First-principles data

Crystal & Symmetry & Functional & Nb–O nearest-neighbor distance [Å] & Fe–O nearest-neighbor distance [Å] & Ba–O nearest-neighbor distance [Å] \\
\hline
barium iron niobate & Fm$\bar{3}$m & r2SCAN+U & 2.00 & 2.06 & 2.87 \\